First-principles data

beta-gallium oxide, Al_{Ga}–Zr_{Ga} center, charge +1, on the Ga site with 6 O at 1.94 to 2.07 Å, atom: Zr with 6 O at 2.02 to 2.20 Å, part of the defect | HSE06 ΔSCF on r²SCAN geometries (remark: such values missed their lab check, which had only other elements) | core-level Zr 3d binding-energy shift (relative to Zr on Ga's site at charge +1): 0.02 eV
cubic C (carbon) (space group Fd-3m), Al_{C}–Al_{C} center, lowest-energy configuration for each charge state | HSE06 (remark: the pair may not be bound) | transition level above the valence band top at a hydrostatic volume change of -1.5% (0/-1): 4.107 eV | transition level above the valence band top at a hydrostatic volume change of +1.5% (0/-1): 3.966 eV | transition level above the valence band top at -2% biaxial strain in the (001) plane in the most favourable orientation (0/-1): 3.844 eV | transition level above the valence band top at +2% biaxial strain in the (001) plane in the most favourable orientation (0/-1): 3.495 eV | transition level above the valence band top at -1% strain under uniaxial stress along [110] in the most favourable orientation (0/-1): 4.012 eV | transition level above the valence band top at +1% strain under uniaxial stress along [110] in the most favourable orientation (0/-1): 4.024 eV
cubic ordered Ga0.875Al0.125As (space group F-43m), Mo_{i} center, ordered phase of the alloy, optimal growth conditions for incorporation, Mo chemical potential -0.13 eV relative to its elemental reference | r²SCAN with HSE06 band edges (remark: a lower state may be missing; an unsure finite-size correction; not checked against measurements) | formation energy with Fermi level at valence band top (charge +3): 2.68 eV
hydroxylated (-111) face of monoclinic-phase ZrO2 bearing 4.5 bridging OH groups per square nanometer, Hf atom (in C6H16HfN2; bonded to 2 N, and to 4 O of the surface) of the adsorbed product of the step O-H* + O-Hf(NEtMe)3* → (O)2Hf(NEtMe)2* + HNEtMe (earlier: Hf(NEtMe)4 binds at O-H and loses NEtMe as HNEtMe), adsorption density 0.75 nm⁻² | r²SCAN ΔSCF on r²SCAN+rVV10 geometries (remark: its lab check passed, but had no case like this; its calibration, in a metal, may not carry over; the product may have lower forms; less sure for a transition metal in a compound) | core-level Hf 4f7/2 binding energy (from the vacuum level of the adsorbate-free surface, calibrated to one measured line): 19.92 eV